DFT results

Within rev-vdW-DF2, a 2D slab of W$_2$MoS$_3$Se$_3$ (Cm, #8) (1 layer) (remark: doubtful) is found to have an EA of 4.0 eV. A 2D slab of Bi$_3$SbSeTe$_5$ (Pm, #6) (2 layers) was studied in PBE+D3 (remark: doubtful), where its EA equals 3.6 eV. NaLiSiH$_6$(110) surface (F$\bar{4}$3m, #216) (7.5 Å film) was studied in rSCAN, where its EA equals 2.7 eV. Within HSE06@PBE, Na$_2$CdSnTe$_4$(100) surface (I$\bar{4}$2m, #121) (12.3 Å film) is found to have an EA of 4.5 eV. Within DFT-r2SCAN, the (010) surface of Ga3AlP2As2 (Cm) (9.8 Å film) is found to have an EA of 4.3 eV. CdHgZnSe$_3$(11$\bar{2}$0) surface (P3m1, #156) (8.6 Å film) was studied in DFT-HSE06, where its EA equals 4.3 eV. InGaNSb(11$\bar{2}$0) surface (R3m, #160) (7.7 Å film) was studied in DFT-r2SCAN, where its EA equals 4.5 eV. A sheet of WSSe (P-3m1) (1 layer) was studied in optB88-vdW (remark: doubtful), where its EA equals 3.5 eV. The (110) face of orthorhombic tridymite (silicon dioxide) (C222$_1$, #20) (13.2 Å film) was studied in PBEsol+D3, where its EA equals 4.5 eV. As measured, SiO2 (amorphous) has an electron affinity of 0.9 eV (300 K, approximate). Within optB88-vdW, SrCaH$_4$(100) surface (Pmn2$_1$, #31) (5.6 Å film) is found to have an EA of 0.9 eV. Within DFT (LDA), a (11-20) film of AlBN2 (about 7 Å thick ({110} on the underlying cubic axes), with As for the outermost Al) is found to have an EA of 3.7 eV. Within DFT-PBE, ScTlS$_2$(11$\bar{2}$0) surface (P6$_3$/mmc, #194) (7.6 Å film) is found to have an EA of 2.9 eV. Within DFT-PBE, the (0001) surface of InGaO3 (R-3) (14.3 Å film) is found to have an EA of 4.5 eV. Within HSE06@PBE, a 2D slab of Ge$_2$SSe (Pmc2$_1$, #26) (1 layer) is found to have an EA of 3.1 eV. Within r2SCAN+rVV10, the (110) face of clausthalite (lead(II) selenide) (8.8 Å film) is found to have an EA of 3.5 eV. Experiment gives PbSe (Fm-3m) an electron affinity of 4.2 eV. Lu$_4$S$_5$O(100) surface (C2, #5) (14.7 Å film) was studied in HSE06+D3(BJ), where its EA equals 2.6 eV.